beta-K₂Te₂ was studied in r2SCAN, where its optical dielectric constant calculated with r2SCAN equals 4.64.

A-site-ordered perovskite CaCu₃Fe₄O₁₂ (Im-3, no. 204) was studied in r2SCAN+U, where its calculated bandgap energy equals 0.00 eV.